| Compound | System | Functional | Remark | Result |
|---|---|---|---|---|
| CoCp2 adsorbed on Al/Co-terminated CoAl(110) | - | rev-vdW-DF2 | this method missed its lab check; the program warned about an electronic state | adsorption energy (negative if bound) -1.36 eV; formation energy (against Co(s), CH4(g) and H2(g)) 11.03 eV |
| polar orthorhombic Hf0.5Zr0.5O2 (space group 29) with a cation-site C fraction of 6.25% | stress-free, one quasi-random Hf15Zr15C2O64 cell, single domain, axis 1 the long one and 3 along the polarization as counted from fluorite | r2SCAN+rVV10 | not checked against measurements | piezoelectric constant e33 -0.78 C/m²; piezoelectric constant e31 -1.24 C/m²; piezoelectric constant e32 -1.17 C/m²; piezoelectric constant e15 -0.19 C/m²; piezoelectric constant e24 0.51 C/m² |